crystal & case & theory & remark & shift in adsorption energy vs. the clean surface (positive if weaker) [eV] \\
\hline
NH3 on (CH3)3CN-precovered Mo(110) (2.9 (CH3)3CN/nm²) & simulation cell of 1.75 nm² in the surface plane & rev-vdW-DF2 & this method missed its lab check on clean surfaces; the clean surface's cell may differ in width & 0.31 \\
H/Ru(0001) (EtCp precoverage 1.3 nm⁻²) & simulation cell of 1.59 nm² in the surface plane & r²SCAN+rVV10//rev-vdW-DF2 & the same calculation in rev-vdW-DF2 missed its lab check on clean surfaces; the clean surface's cell may differ in width & 0.02 \\